We ran HSE06 on r2SCAN geometries on a Zn atom (bonded to 5 O; 2.80 Å from the defect) at interstitial H (charge +1; as a hydroxyl; nearest metals Ga at 2.4 Å, Zn at 2.5 Å, Zn at 2.7 Å, Zn at 2.8 Å and Ga at 2.9 Å) in amorphous InGaZnO4 (a-InGaZnO4) (remark: such values missed their lab check; a learned potential made the glass; includes a lasting rearrangement of the glass) and found that its quadrupole coupling C_Q of ⁶⁷Zn is -33.0 MHz.
We ran HSE06 on r2SCAN geometries on an O atom (bonded to 1 In and 2 Ga at 1.82 to 2.18 Å) in amorphous In-Ga mixed oxide with a molar In-to-Ga ratio of 1:2 (melt-quench model no. 1, without defects) (remark: such values missed their lab check; a learned potential made the glass) and found that its quadrupole coupling C_Q of ¹⁷O is 4.62 MHz.